{"formula": "CdHgSe2", "sg": "P-4m2", "xc": "PBEsol0", "calculated bandgap energy [eV]": 1.22}